First-principles data

We ran r2SCAN on a Si dangling bond (backed by three O) with added OH near the interface of nitrided SiO2 on Si(001) (5.9 Å into the amorphous SiO2 from interface 1) (remark: one site in one model; shallow levels aren't counted; a lower structure may be missing) and found that its charge state of lowest formation energy over the whole Si band gap is 0.00 e.